| Compound | Symmetry | Method | Remark | Result |
|---|---|---|---|---|
| trigonal In$_6$PAs$_4$Sb | P3m1, #156 | DFT (r2SCAN) | - | lowest optical phonon frequency at Γ (imaginary shown as negative) 26.35 cm^-1; orientation-averaged phonon thermal conductivity at 300 K 13.45 W/m·K; phonon thermal conductivity perpendicular to the c-axis at 300 K 15.07 W/m·K; lattice thermal conductivity (κ$_{xx}$ + κ$_{yy}$ + κ$_{zz}$)/3 at 300 K with one isotope per element 13.48 W/m·K |
| RuPt | P4/mmm | DFT (PBEsol) | - | electronic DOS in a window of about ±0.2 eV centered on the Fermi energy 1.357 states/eV per atom; average electron speed at the Fermi level 4.976 10⁵ m/s |
| orthorhombic CoNiB$_2$ (cobalt nickel boride) | Amm2, #38 | hybrid DFT (HSE06) | without LO-TO splitting | top zone-centre optical mode 766 cm^-1 |
| trigonal Al$_3$As$_2$Sb | P3m1, #156 | DFT (PBEsol) | doubtful | low-frequency dielectric constant 12 |
| tetragonal YNbSi (yttrium niobium silicide) | P4/nmm, #129 | hybrid DFT (HSE06) | - | electronic DOS in a window of about ±0.2 eV centered on the Fermi energy 0.894 states/eV per atom |
| CsCl-type ScZn | - | rev-vdW-DF2 | - | bulk modulus B 77 GPa |
| BeMg3Se2Te2 | Pmm2 | r²SCAN+rVV10 | - | effective mass of electrons 0.26 mₑ |
| rhombohedral InAlSe$_3$ (indium aluminum selenide) | R32, #155 | hybrid DFT (HSE06) | doubtful: it includes the strain energy of another functional's geometry | E$_f$ -0.7 eV per atom |
| tetragonal Hf-Rh-Ag compound Hf$_4$RhAg | P4/mmm, #123 | PBEsol+DMFT | - | largest screened d-shell local moment in the paramagnetic phase 0.076 μ_B; maximum short-time (τ = 0) d-shell moment 1.222 μ_B; QP mass enhancement 1.032 |
| rhombohedral Mg$_2$Pb$_3$S$_4$Se | R3m, #160 | r²SCAN+SOC | - | theoretical energy gap 1.2 eV |
| ordered CuInSe0.5S0.5Te | C2 | MACE-MPA-0+D3(BJ) (machine-learned potential) | - | average volume per atom 26 A^3/atom |
| orthorhombic Bi$_2$TeO$_6$ | Ccce, #68 | evGW@r²SCAN | - | theoretical minimum direct band gap 3.636 eV |